Simulation summary

Ir(MeCp)(chd) adsorbed on Ir(211) precovered with 7.7 CO per nm² (1.82 nm² cell, chd: 1,3-cyclohexadiene) was studied in rev-vdW-DF2 (remark: this method missed its lab check on clean surfaces; an adsorbate's ring lies on the surface, and has nearly left its metal; an adsorbed state may be short-lived), where its change in adsorption energy from the clean surface (positive if weaker) equals 3.18 eV.
RuCl4 adsorbed on the Ru(0001) surface precovered with 4.9 × 10^14 C2H5/cm² (1.02 nm² surface supercell) was studied in RPBE//rev-vdW-DF2 (remark: the same calculation in rev-vdW-DF2 missed its lab check on clean surfaces; the layer rearranges into a higher form than its reference, and a lower one may exist; it may split as it lands; the layer has a lower arrangement that the search missed; the search may have missed a lower arrangement of the layer), where its change in adsorption energy from the clean surface (positive if weaker) equals 2.67 eV.
MoO2Cl2 adsorbed on the Mo(110) surface precovered with 3.6 × 10^14 C2H5/cm² (1.12 nm² surface supercell) was studied in rev-vdW-DF2 (remark: this method missed its lab check on clean surfaces; the layer rearranges into a higher form than its reference, and a lower one may exist; it may split as it lands), where its change in adsorption energy from the clean surface (positive if weaker) equals 0.38 eV.
Within optB88-vdW//rev-vdW-DF2, CH3 adsorbed on the Cp-precovered, Co/Si-terminated CoSi(100) surface (1.9 Cp/nm²) (1.56 nm² surface supercell) (remark: the same calculation in rev-vdW-DF2 missed its lab check on clean surfaces; the clean surface's cell may differ in width) is found to have a change in adsorption energy from the clean surface (positive if weaker) of 0.05 eV.